{"compound": "In2Al2PAs3", "space_group": "P-4m2", "method": "HSE12", "remark": "without LO-TO splitting", "ω_max(Γ) [cm-1]": 382}
{"compound": "CsErTe2", "space_group": "R-3m", "method": "DFT-HSE06", "remark": "not the ground state; doubtful", "calculated band gap [eV]": 1.98}
{"compound": "Ag5Cu3", "space_group": "P4/mmm", "system": "-1.5% strain applied along the [110] axis", "method": "EAM (force field)", "volume per atom [A^3/atom]": 15.0}
{"compound": "Rb3Li2I5", "space_group": "Immm", "method": "MACE-MPA-0 (machine-learned potential)", "remark": "doubtful: the cell's symmetry or starting geometry may have kept it from a lower structure", "volume per atom [A^3/atom]": 40.0}
{"compound": "RuGa2", "space_group": "Fddd", "method": "DFT-HSE06", "calculated smallest valence-to-conduction band gap at the same k-point [eV]": 1.517}
{"compound": "Ca4Co2NiPtN4", "space_group": "Fmmm", "method": "DFT-r2SCAN", "N(E) within ~0.4 eV of E_F [states/eV per atom]": 0.510, "highest Gamma-point phonon wavenumber of the calculated cell [cm-1]": 915.5, "ΔE_mix vs. Pmmm Ca2CoNiN2 and Pmmm Ca2CoPtN2 [meV/atom]": -12.19}
{"compound": "zinc-blende SnGe", "system": "+1.5% (001) biaxial strain", "method": "DFT-HSE06", "remark": "doubtful", "calculated band gap [eV]": 0.20}
{"compound": "Ba5Bi2OSe", "space_group": "P4/mmm", "method": "DFT-r2SCAN", "remark": "without LO-TO splitting", "ω_max(Γ) [cm-1]": 214}
{"compound": "LaTi2In3", "space_group": "P4/mmm", "method": "DFT-PBEsol", "remark": "without LO-TO splitting", "ω_max(Γ) [cm-1]": 214}
{"compound": "BaRaPb2F8", "space_group": "P4/mmm", "method": "DFT-HSE06", "ΔH_f [eV/atom]": -3.17}
{"compound": "Ca4CuAu3Ga2", "space_group": "Cm", "method": "DFT-r2SCAN", "N(E) within ~0.4 eV of E_F [states/eV per atom]": 0.448, "highest Gamma-point phonon wavenumber of the calculated cell [cm-1]": 210.8, "ΔE_mix vs. Immm Ca2Cu2Ga and Immm Ca2Au2Ga [meV/atom]": -9.734}
{"compound": "PtPd2", "space_group": "Cmcm", "method": "DFT-HSE06", "remark": "without LO-TO splitting", "ω_max(Γ) [cm-1]": 217}